DFT results

Hf3Pd4 in No. 148; GGA-PBEsol; D(E) averaged from about 0.4 eV below to about 0.4 eV above EF 0.645 states/eV per atom
YRhBC in No. 129; r²SCAN+rVV10; D(E) averaged from about 0.4 eV below to about 0.4 eV above EF 0.425 states/eV per atom
Hf5Fe2Au in No. 140; LAK; D(E) averaged from about 0.4 eV below to about 0.4 eV above EF 0.762 states/eV per atom
ZrTi2In5 in No. 139, neutral Vac_{In} (next to 6 In, 4 Ti and 2 Zr), 32-atom cell; DFT-LDA; D(E) averaged from about 0.4 eV below to about 0.4 eV above EF 0.687 states/eV per atom
ZrTaNb2 in No. 123, neutral Vac_{Zr}, 32-atom cell; r2SCAN meta-GGA; D(E) averaged from about 0.4 eV below to about 0.4 eV above EF 1.299 states/eV per atom
RhNi3Cu3 in No. 8; GGA-PBEsol; D(E) averaged from about 0.4 eV below to about 0.4 eV above EF 1.048 states/eV per atom; degree of spin polarisation around EF -40.91 %; largest local magnetic moment (spin contribution) 0.772 Bohr magnetons
Ti8Al2C3N3 in No. 156, O_{N} (site 2 of 3), 16.7% O; HISS; D(E) averaged from about 0.4 eV below to about 0.4 eV above EF 0.285 states/eV per atom
W4Rh5Zn in No. 123, Ag_{Rh} (site 2 of 3), 10% Ag; OFR2; D(E) averaged from about 0.4 eV below to about 0.4 eV above EF 0.570 states/eV per atom
GdNiO3 in No. 167, Ti_{Gd}, 1 in 8; HSE06 hybrid DFT (remark: doubtful); D(E) averaged from about 0.4 eV below to about 0.4 eV above EF 0.084 states/eV per atom
TiTa2VSi8 in No. 5; r2SCAN meta-GGA; D(E) averaged from about 0.4 eV below to about 0.4 eV above EF 0.423 states/eV per atom
HfGaAl2 in No. 69; r²SCAN+rVV10; D(E) averaged from about 0.4 eV below to about 0.4 eV above EF 0.279 states/eV per atom
Sc6C2Bi3 in No. 139; r²SCAN+SOC; D(E) averaged from about 0.4 eV below to about 0.4 eV above EF 0.347 states/eV per atom
Ba2IrPt3Ge4 in P-4m2, neutral Ba interstitial, 30-atom cell; r2SCAN meta-GGA; D(E) averaged from about 0.4 eV below to about 0.4 eV above EF 0.411 states/eV per atom
SrYPd2 in No. 6; HSE06 hybrid DFT; D(E) averaged from about 0.4 eV below to about 0.4 eV above EF 0.420 states/eV per atom
MnIr3 in No. 194; vdW-DF2 (remark: not the ground state); D(E) averaged from about 0.4 eV below to about 0.4 eV above EF 1.219 states/eV per atom; degree of spin polarisation around EF 45.39 %; largest local magnetic moment (spin contribution) 2.467 Bohr magnetons
CaPd6As4 in No. 187; vdW-DF3-opt2; D(E) averaged from about 0.4 eV below to about 0.4 eV above EF 0.550 states/eV per atom
MnGa2SbO8 in No. 65, Zn_{Ga}, 1 in 4; GGA-PBEsol; D(E) averaged from about 0.4 eV below to about 0.4 eV above EF 0.325 states/eV per atom; degree of spin polarisation around EF 60.44 %; net spin magnetization integrated over the cell 3.046 Bohr magnetons; largest local magnetic moment (spin contribution) 1.726 Bohr magnetons
Mg3Y3AgCuZn in P-6, neutral Ag-on-Y antisite, 27-atom cell; DFT-LDA; D(E) averaged from about 0.4 eV below to about 0.4 eV above EF 0.777 states/eV per atom
ZrAuCu in No. 187; HSE06 hybrid DFT; D(E) averaged from about 0.4 eV below to about 0.4 eV above EF 0.514 states/eV per atom
Mg14NbCu in No. 187; mTASK; D(E) averaged from about 0.4 eV below to about 0.4 eV above EF 0.368 states/eV per atom
Ni3Cu3S8 in No. 166, Au_{Cu} (6-fold site), 1 in 6; r2SCAN meta-GGA; D(E) averaged from about 0.4 eV below to about 0.4 eV above EF 0.615 states/eV per atom
inverse Heusler Fe2CoGe, Ti_{Ge}, 1 in 8; r2SCAN meta-GGA (remark: doubtful); D(E) averaged from about 0.4 eV below to about 0.4 eV above EF 0.626 states/eV per atom; degree of spin polarisation around EF -38.16 %; net spin magnetization integrated over the cell 47.48 Bohr magnetons; largest local magnetic moment (spin contribution) 2.956 Bohr magnetons
Mo12IrNiAl2 in No. 25; GGA-PBEsol (remark: doubtful: the average over energy may be far from the value at the Fermi level itself, and can even change the other way); D(E) averaged from about 0.4 eV below to about 0.4 eV above EF 0.799 states/eV per atom
CaMg2Y3 in No. 123, Li_{Mg}, 1 in 8; GGA-PBEsol; D(E) averaged from about 0.4 eV below to about 0.4 eV above EF 1.206 states/eV per atom